Formula	Case	Functional	Remark	kiz (Maxwellian, Te = 2 eV) [m³/s]	kiz (Maxwellian, Te = 3 eV) [m³/s]	kiz (Maxwellian, Te = 5 eV) [m³/s]	kiz (Maxwellian, Te = 10 eV) [m³/s]
gaseous ZrCp	name: (cyclopentadienyl)zirconium	binary-encounter-Bethe (BEB) theory on Hartree-Fock orbitals with an ωB97M-V threshold	not checked against measurements; a ground state's spin is unsure	6e-15	2.1e-14	6.6e-14	2e-13
gaseous Ti(NCO)(OMe)3	name: (isocyanato)trimethoxotitanium	binary-encounter-Bethe (BEB) theory on G0W0 levels//ωB97X-D3(BJ)	not checked against measurements	3.8e-16	3.4e-15	2.5e-14	1.4e-13
gaseous SnH2I	name: dihydridoiodotin	binary-encounter-Bethe (BEB) theory on G0W0 levels//ωB97X-D3(BJ)	not checked against measurements	7.2e-16	4.8e-15	2.6e-14	1.1e-13
gaseous AsH2Br	name: bromoarsine	binary-encounter-Bethe (BEB) theory on G0W0 levels//ωB97X-D3(BJ)	not checked against measurements	3.4e-16	2.7e-15	1.7e-14	7.8e-14
gaseous RuCpH(CO)2	name: dicarbonyl(cyclopentadienyl)hydridoruthenium	binary-encounter-Bethe (BEB) theory on G0W0 levels//ωB97X-D3(BJ)	not checked against measurements	8.4e-16	5.8e-15	3.4e-14	1.7e-13
gaseous AlMePh	name: methyl(phenyl)aluminium	binary-encounter-Bethe (BEB) theory on G0W0 levels//ωB97X-D3(BJ)	not checked against measurements	1.2e-15	7.2e-15	3.8e-14	1.7e-13
gaseous SiH(NHMe)	name: hydrido(methylamido)silicon	binary-encounter-Bethe (BEB) theory on G0W0 levels//ωB97X-D3(BJ)	not checked against measurements	5.1e-16	3.3e-15	1.8e-14	7.9e-14
gaseous GeO2	name: germanium dioxide	binary-encounter-Bethe (BEB) theory on G0W0 levels//ωB97X-D3(BJ)	not checked against measurements	7.1e-17	7.9e-16	6.4e-15	3.7e-14
gaseous ZrCl2Br2	name: dibromodichlorozirconium	binary-encounter-Bethe (BEB) theory on G0W0 levels//ωB97X-D3(BJ)	not checked against measurements	4e-16	3.9e-15	2.8e-14	1.4e-13
gaseous Hf(SMe)4	name: tetrakis(methanethiolato)hafnium	binary-encounter-Bethe (BEB) theory on G0W0 levels//ωB97X-D3(BJ)	not checked against measurements	1.6e-15	1.1e-14	6.1e-14	2.8e-13
gaseous TiCl3(acac)	name: (acetylacetonato)trichlorotitanium	binary-encounter-Bethe (BEB) theory on G0W0 levels//ωB97X-D3(BJ)	not checked against measurements	6.1e-16	5.5e-15	3.7e-14	2e-13
gaseous SnF2	name: tin difluoride	binary-encounter-Bethe (BEB) theory on G0W0 levels//ωB97X-D3(BJ)	not checked against measurements	6.6e-17	7.1e-16	5.7e-15	3.4e-14
gaseous InCl2(OMe)	name: dichloro(methoxo)indium	binary-encounter-Bethe (BEB) theory on G0W0 levels//ωB97X-D3(BJ)	not checked against measurements	2.6e-16	2.5e-15	1.8e-14	1e-13
gaseous SiH3(CH2tBu)	name: (neopentyl)silane	binary-encounter-Bethe (BEB) theory on G0W0 levels//ωB97X-D3(BJ)	not checked against measurements	3.1e-16	3.1e-15	2.3e-14	1.3e-13
gaseous SiH3(NsBu2)	name: (di-sec-butylamino)silane (DSBAS)	binary-encounter-Bethe (BEB) theory on G0W0 levels//ωB97X-D3(BJ)	not checked against measurements	6.6e-16	5.5e-15	3.8e-14	2.1e-13
gaseous Ru(MeCp)(NH2)	name: amido(methylcyclopentadienyl)ruthenium	binary-encounter-Bethe (BEB) theory on G0W0 levels//ωB97X-D3(BJ)	not checked against measurements	2e-15	1.1e-14	5.1e-14	2.1e-13
gaseous BrO2	name: bromine dioxide	binary-encounter-Bethe (BEB) theory on G0W0 levels//ωB97X-D3(BJ)	not checked against measurements	8.8e-17	8.8e-16	6.7e-15	3.9e-14
gaseous GeCl2(OtBu)	name: (tert-butoxo)dichlorogermanium	binary-encounter-Bethe (BEB) theory on G0W0 levels//ωB97X-D3(BJ)	not checked against measurements	4.2e-16	3.9e-15	2.8e-14	1.6e-13
gaseous SiEt	name: ethylsilicon	binary-encounter-Bethe (BEB) theory on G0W0 levels//ωB97X-D3(BJ)	not checked against measurements	9e-16	4.7e-15	2.2e-14	9.1e-14
gaseous RhMe(CO)2	name: dicarbonyl(methyl)rhodium	binary-encounter-Bethe (BEB) theory on G0W0 levels//ωB97X-D3(BJ)	not checked against measurements	6.5e-16	4.3e-15	2.4e-14	1.1e-13
gaseous SnHBr3	name: tribromohydridotin	binary-encounter-Bethe (BEB) theory on G0W0 levels//ωB97X-D3(BJ)	not checked against measurements	4.8e-16	4.2e-15	2.8e-14	1.4e-13
gaseous Hf(O)H	name: hydridooxohafnium	binary-encounter-Bethe (BEB) theory on G0W0 levels//ωB97X-D3(BJ)	not checked against measurements	6.2e-16	3.5e-15	1.7e-14	6.8e-14
gaseous TaF3Cl2	name: dichlorotrifluorotantalum	binary-encounter-Bethe (BEB) theory on G0W0 levels//ωB97X-D3(BJ)	not checked against measurements	9.3e-17	1.2e-15	1.1e-14	7.2e-14
gaseous PdCpH	name: (cyclopentadienyl)hydridopalladium	binary-encounter-Bethe (BEB) theory on Hartree-Fock orbitals with an ωB97M-V threshold	not checked against measurements	9.1e-16	5.3e-15	2.7e-14	1.2e-13